Calculated properties

Within r2SCAN, TaMo11Ir4 (space group Immm) (close pair) is found to have a d_min(Ta–Ta) of 2.580 Å.
Zr7TaHg8 (space group C2/m) (far pair) was studied in r2SCAN, where its d_min(Ta–Ta) equals 5.285 Å.